Calculated properties

[AM05] Ag2LaPd5 in I4/mmm, #139, (100) slab, thickness t = 6.2 Å: E_vac − EF = 3.9 eV
[DFT (PBEsol)] Ba2OP2Sr2 in I4/mmm, #139, (100) slab, thickness t = 12.1 Å: E_vac − EF = 2.5 eV
[DFT (PBEsol)] RuPdO4, (010) film, about 10 Å thick ({110} on the underlying tetragonal axes), with C for the outermost O: E_vac − EF = 5.7 eV
[DFT (PBEsol)] CrIr5 in Cmmm, #65, (010) slab, thickness t = 11.4 Å: E_vac − EF = 5.4 eV